First-principles data

According to DFT (r2SCAN), K2TlAsCl6 (R3, No. 146) has an average volume per atom of 31.5 A^3/atom. According to vdW-DF2, La2PdCuZn4 (Amm2, No. 38) has a computed band gap of 0.00 eV.